Computed values

When an O vacancy with added S near the interface of amorphous Al2O3 on amorphous In3GaZn2O8 (0.4 Å into the amorphous In3GaZn2O8 from interface 1) is calculated with TASK (remark: one site in one model; a metastable level in HSE06; the glass itself may hold the carrier; the passivant doesn't stay bonded at the defect; includes a wider rearrangement of the stack; an unsure charge correction; the same calculation in HSE06 missed its lab check), the (+4/+3) charge transition level above the VBM of amorphous In3GaZn2O8 is 1.84 eV.
When oxygen vacancy with incorporated nitrogen near the interface between amorphous HfO2 and the amorphous In3GaZn2O8 beneath it (z = 0.5 Å into amorphous In3GaZn2O8, with z = 0 at interface 2) is calculated with TASK (remark: one site in one model; a metastable level in HSE06; the glass itself may hold the carrier; the same calculation in HSE06 missed its lab check), the (+1/0) charge transition level above the VBM of amorphous In3GaZn2O8 is 1.08 eV.